## trigonal Na2InScO4 (P-3m1)
GGA-PBEsol results
CBM effective mass: 0.31 m_0

## monoclinic ordered Ta1.5Nb0.5O5 (Pm)
LDA results
CBM effective mass: 0.70 m_0

## AlBN2 (Amm2)
LDA results
CBM effective mass: 0.46 m_0

## Al3B4N7 (Cm)
r2SCAN+rVV10 results
CBM effective mass: 0.46 m_0

## GeSi2O6 (C222), +1.5% uniaxial strain along [010], other dimensions held
GGA-PBEsol results
CBM effective mass: 0.53 m_0

## CaHI (calcium hydride iodide), two-dimensional crystal, on the lattice of CaHBr
GGA-PBEsol results
CBM effective mass: 0.42 m_0

## diopside (calcium magnesium disilicate) (C2/c), +2% biaxial strain in the (001) plane
r²SCAN results
CBM effective mass: 0.45 m_0

## rhombohedral Bi2Te3 (dibismuth tritelluride) (R-3m)
PBE+D3(BJ) results
remark: doubtful: the gap is so narrow that the bands may be inverted
CBM effective mass: 0.08 m_0
observed: electron mass 0.58 m_e (tetradymite, density-of-states)

## orthorhombic K2NaGaP2 (Ibam), -1.5% uniaxial strain along [010]
PBE+D4 results
CBM effective mass: 0.18 m_0

## orthorhombic tridymite (SiO2) (C2221), +4.5% uniaxial strain along [010], other dimensions held
PBE+D4 results
CBM effective mass: 3.40 m_0
observed: SiO2 (amorphous): electron mass 0.5 m_e (film, tunnelling effective mass, thermally grown thin oxide, Fowler-Nordheim tunnelling)

## rhombohedral Sn3SSe5 (R3), +1.5% biaxial strain in the (0001) plane, other dimensions held
PBE+D3 results
remark: doubtful
CBM effective mass: 0.09 m_0

## trigonal Sc2InN3 (P-3m1), -1% uniaxial strain along [0001]
GGA-PBEsol results
CBM effective mass: 0.50 m_0

## monoclinic H2CdSnO4 (Pm)
GGA-PBE results
CBM effective mass: 0.24 m_0

## 19H-carborundum (P3m1), +1% biaxial strain in the (10-10) plane, other dimensions held
r²SCAN results
CBM effective mass: 0.40 m_0
observed: unstrained SiC (α, P63mc): electron mass 0.6 m_e (averaged effective mass)

## tetragonal K2SrSnCl6 (P4/mmm)
GGA-PBE results
CBM effective mass: 0.29 m_0

## rhombohedral In4GaAl2P7 (R3m)
GGA-PBE results
CBM effective mass: 0.10 m_0

## trigonal LaScO3 (lanthanum scandium oxide) (P3m1)
GGA-PBEsol results
CBM effective mass: 1.02 m_0

## Ga3AlAs4 (P3m1), at 2 GPa
GGA-PBE results
CBM effective mass: 0.05 m_0

## WMo3S8 (Imm2)
PBE+D3(BJ) results
remark: doubtful
CBM effective mass: 0.58 m_0

## monoclinic Li2AsPS6 (Cm), +3% biaxial strain in the (100) plane, other dimensions held
GLLB-SC results
CBM effective mass: 2.52 m_0

## GeSi5 (Imm2), +1.2% shear strain between [100] and [001]
GFN1-xTB (tight binding) results
CBM effective mass: 0.35 m_0

## tetragonal TiO2 (titanium(IV) oxide) (P42/mnm), on the lattice of SnO2
r²SCAN results
remark: doubtful
CBM effective mass: 1.13 m_0
observed: unstrained TiO2 (anatase, I41/amd): electron mass 1 m_e (single crystal)

## monoclinic Ge8S3Se3Te2 (Pm)
LDA results
CBM effective mass: 0.25 m_0

## trigonal ordered In0.5Al0.5Sb (P3m1), on the lattice of GaAlSb2
GGA-PBEsol results
remark: doubtful
CBM effective mass: 0.36 m_0